We ran r2SCAN on Li3AlMo2O6(AsO4)2 (P-1) and found that its elastic constant (C11) is 164 GPa, its elastic constant (C12) is 50.3 GPa, its elastic constant (C13) is 46.3 GPa, its elastic constant (C22) is 173 GPa, its elastic constant (C23) is 62.0 GPa and its elastic constant (C33) is 178 GPa.

When ThNCl (P4/nmm) is calculated with r2SCAN, the elastic constant (C11) is 184 GPa, the elastic constant (C12) is 61.6 GPa, the elastic constant (C13) is 60.6 GPa, the elastic constant (C33) is 102 GPa, the elastic constant (C44) is 30.7 GPa and the elastic constant (C66) is 89.7 GPa.

We ran r2SCAN on BaPtRuO6 (P312) and found that its elastic constant (C11) is 191 GPa, its elastic constant (C12) is 117 GPa, its elastic constant (C13) is 59.4 GPa, its elastic constant (C33) is 102 GPa, its elastic constant (C44) is 30.2 GPa and its elastic constant (C15) is 13.7 GPa.

We ran r2SCAN on Cu10Te4S13 (Cm) and found that its elastic constant (C44) is 13.3 GPa, its elastic constant (C55) is 28.9 GPa, its elastic constant (C66) is 28.7 GPa, its elastic constant (C15) is 0.5 GPa, its elastic constant (C25) is 5.7 GPa and its elastic constant (C35) is 0.1 GPa.